Computed values

PBEsol ΔSCF on HSE06 geometries gives an O atom (bonded to 1 Al at 1.76 Å, 1 Zn at 2.00 Å and 1 In at 2.11 Å; 2.4 Å from the defect's centre; 1.8 Å into the amorphous InGa3Zn2O8 from the interface) at N on O's site with added H (charge +4; spin moment 2 μB; 0.4 Å into the amorphous InGa3Zn2O8 from the interface) in a stack of amorphous Al2O3 on amorphous InGa3Zn2O8 (remark: atoms' shifts narrowly missed their lab check; one small model of the interface; the mean of any spin-split line; includes a wider rearrangement of the stack; an unsure alignment) an O 1s BE shift vs. the same atom without the defect of 0.66 eV. HSE06 ΔSCF on r2SCAN geometries predicts that an O atom (of a hydroxyl; neighbours In at 2.11 Å (which has 6 O), In at 2.14 Å (6 O), In at 2.35 Å (6 O); H at 0.975 Å; 0.97 Å from the defect) at interstitial H (charge -1; as a hydroxyl; nearest metals In at 2.4 Å, In at 2.5 Å, In at 2.5 Å, In at 2.6 Å and Ga at 3.0 Å) in amorphous In-Ga oxide (In:Ga = 2:1) (remark: a learned potential made the glass; metals trap two of the electrons, and in HSE06 such forms are almost never as stable as charge +1; includes a lasting rearrangement of the glass; without the cell's charged background, about 0.2 eV higher per unit of positive charge) has an O 1s core-level shift (CLS) from the mean O binding energy in the pristine film of 1.34 eV. HSE06 ΔSCF predicts that an O atom (bonded to 2 Ga at 1.85 to 1.86 Å and 1 In at 2.20 Å; 2.5 Å from the defect's centre; 2.4 Å into the amorphous InGaZnO4 from the interface) at an O vacancy with 2 N in place of 2 O beside it (charge +2; 1.1 Å into the amorphous InGaZnO4 from the interface) in a stack of bilayer of a-SiO2 on top of a-InGaZnO4 (remark: atoms' shifts narrowly missed their lab check; one small model of the interface; includes a wider rearrangement of the stack; an unsure alignment) has an O 1s BE shift vs. the same atom without the defect of 0.74 eV. HSE06 ΔSCF on r2SCAN geometries predicts that an O atom (neighbours In at 2.08 Å (which has 5 O), In at 2.12 Å (5 O), In at 2.12 Å (6 O); 2.32 Å from the defect) at an O vacancy (charge +2; the missing O was bonded to 3 In and 1 Ga; nearest metals In at 2.4 Å, In at 2.5 Å, In at 2.5 Å, Ga at 2.5 Å and Ga at 3.2 Å) in amorphous In-Ga-Zn oxide (In:Ga:Zn = 1:4:1) (remark: not checked against measurements; a learned potential made the glass; includes a lasting rearrangement of the glass; without the cell's charged background, about 0.2 eV higher per unit of positive charge) has an O 1s core-level shift (CLS) from the mean O binding energy in the pristine film of -0.03 eV.